First-principles data

Hf3PtS8, neutral antisite platinum on the hafnium sublattice (Pt_Hf) (site 1 of 2) in a sheet, 36-atom cell; HSE06; electron affinity 4.7 eV
monoclinic Tl2HgBr4 (C2/m), (001) surface plane, 22.2 Å film; r²SCAN; electron affinity 3.7 eV
orthorhombic Cd5S3SeTe (Imm2), (010) surface plane, 8.5 Å film; HISS; electron affinity 3.9 eV
orthorhombic potassium difluoroiodate (KIO2F2) (Pca21), (100) surface plane, 12.4 Å film; HSE06; electron affinity 1.3 eV
monoclinic SbAsO3 (P21/c), atomically thin sheet, 2 layers; HISS; electron affinity 1.5 eV
InGeI3 (Cmcm), (110) surface, 12.4 Å film; LDA (remark: doubtful: the cells may differ in a second way, such as a distortion that only some of them made, so their differences needn't come from the stated change); electron affinity 4.1 eV
orthorhombic ordered Cd0.5Zn0.5O (Pna21), (010) surface plane, 13.7 Å film; r2SCAN+D3(BJ)-ATM; electron affinity 5.1 eV
monoclinic silver antimony sulfide (AgSbS2) (P2/c), (010) surface plane, 11.4 Å film; r²SCAN; electron affinity 3.7 eV
Cd4HgS3Se2 (Imm2), (010) surface, 10.5 Å film; HSE06; electron affinity 4.3 eV
ordered Hf0.75Zr0.25S2, selenium substitutional on sulfur (Se_S) (next to 2 Hf and 1 Zr) in a sheet, 1 in 24; TPSS; electron affinity 5.2 eV
trigonal LiMnIrO6 (P312), (11-20) surface plane, 7.5 Å film; r²SCAN (remark: doubtful); electron affinity 6.6 eV
RaAs2O6 (P-31m), (11-20) surface, 9.9 Å film; r²SCAN; electron affinity 3.5 eV
InTe (R-3m), sheet, 3 layers; HSEsol; electron affinity 4.1 eV
rhombohedral LaAuSTe (R-3m), atomically thin sheet, 1 layer; vdW-DF; electron affinity 5.0 eV
monoclinic SrAuSbSe3 (P21/m), (010) surface plane, 6.0 Å film; r²SCAN; electron affinity 3.9 eV
rhombohedral CuHfNS (R-3m), (11-20) surface plane, 3.6 Å film; GGA-PBEsol; electron affinity 4.4 eV